La2AuGe [P4/mmm] | OFR2 (remark: doubtful: it includes the strain energy of another functional's geometry) | formation enthalpy: -0.78 eV/atom
HfPd2Sn, (110)-oriented film, t ≈ 9 Å, outermost Hf atoms replaced with Ti | DFT (PBEsol) | near-Fermi-level density of states (DOS, window half-width ≈ 0.2 eV): 0.785 states/eV per atom
HfNb2VC4 [I4/mmm], (100) surface plane, 11.1 Å thick layer | r²SCAN+SOC | near-Fermi-level density of states (DOS, window half-width ≈ 0.2 eV): 0.424 states/eV per atom
CsRbOsO4 [I-4], (100) surface plane, 13.2 Å thick layer | HSE06 hybrid DFT | computed minimum vertical band gap: 2.405 eV
Nb3Ir4Zn [P4/mmm], (110) surface plane, 8.1 Å thick layer | HSE06 hybrid DFT (remark: doubtful: it includes the strain energy of another functional's geometry) | γ_surf: 2.80 J/m^2
PdAg3, (100)-oriented film, ~12 Å thick ({0001} of the parent hexagonal lattice), outermost Ag replaced by Li | DFT (PBEsol) | work function φ: 3.79 eV
Ti2Ge [I4/mmm], (001) surface, 14.3 Å film | HISS | work function φ: 3.69 eV
1T-SnSSe, atomically thin sheet, 3 monolayers | GLLB-SC | directionally averaged hole effective mass (harmonic mean): 0.440 m_e
Y5PtTe4 [I4/mmm] | vdW-DF-cx (remark: doubtful: it includes the strain energy of another functional's geometry) | formation enthalpy: -1.35 eV/atom
La2PtPd [R-3m] | PET-MAD-S 1.6 (machine-learned potential) | Voigt–Reuss–Hill shear modulus: 20.44 GPa | aggregate Young's modulus Y (VRH): 55.42 GPa | single-crystal elastic constant C11: 91.76 GPa | single-crystal elastic constant C12: 48.84 GPa | single-crystal elastic constant C13: 52.42 GPa | single-crystal elastic constant C33: 85.02 GPa
Tl2HgSnTe4 [I-42m], (100) surface plane, 16.8 Å thick layer | HSE06 hybrid DFT | EA: 4.43 eV
HfNb2CN2 [I4mm], (110) surface plane, 4.4 Å thick layer | rev-vdW-DF2 | work function φ: 3.26 eV
Si2GeSn [P1], As substituting for Sn (next to 4 Si), 1 in 8 | HSE06 hybrid DFT | computed maximum gap around the Fermi energy: 0.413 eV | computed HOMO-LUMO gap: 0.000 eV
Sr2CaAg2 [P4/mbm], neutral Ag_Ca defect, 30-site supercell | HSE06 hybrid DFT | near-Fermi-level density of states (DOS, window half-width ≈ 0.4 eV): 0.553 states/eV per atom
CsSrBi [P4/nmm], (100) surface plane, 11.4 Å thick layer | MACE-MPA-0+D3(BJ) (machine-learned potential) | γ_surf: 0.40 J/m^2
Rb2NiH4, (100)-oriented film, thickness ≈ 9 Å, indices referred to the ordered cell, F substituted for the outermost H | HSE12 | VBM depth below vacuum: 5.77 eV
MgHg2Zn2Te5 [I-4m2], (100) surface, 8.9 Å film | HSEsol | computed band gap Eg: 1.71 eV
NpAsS [P4/nmm], (100) surface plane, 5.7 Å thick layer | PBEsol+SOC (remark: doubtful: differences from other cells or methods may come from unequal k-meshes, smearings or other settings) | γ_surf: 1.27 J/m^2
Hf2TiSi2 [P4/mbm], neutral Ti-on-Hf antisite, 30-atom cell, from the pure elements | rev-vdW-DF2 (remark: doubtful: it includes the strain energy of another functional's geometry) | defect formation energy: 0.23 eV
HfNiAuAl [P-3m1], (10-10) surface plane, 3.7 Å thick layer | HISS | near-Fermi-level density of states (DOS, window half-width ≈ 0.2 eV): 0.484 states/eV per atom
ordered Cd0.5Zn0.5S0.25Se0.75 [Amm2], Al_Cd defect, 1 out of 8 | DFT-LDA (remark: doubtful: it includes the strain energy of another functional's geometry) | ΔE_sub: 0.11 eV
SrSn2Se3 [C2/m] | r2SCAN meta-GGA | unit-cell parameter a: 7.490 angstrom | unit-cell parameter b: 13.02 angstrom | lattice parameter c: 4.333 angstrom
Y3IrPtAgIn3 [P3], Ni_Pt defect, 1 out of 6 | HSE06 hybrid DFT | near-Fermi-level density of states (DOS, window half-width ≈ 0.4 eV): 0.450 states/eV per atom
SrY3Zn4 [P4/mmm], neutral Va_Y defect (site 3 of 3), 32-atom host supercell, chemical potentials taken from the elemental phases | r²SCAN+rVV10 | defect formation energy: 2.33 eV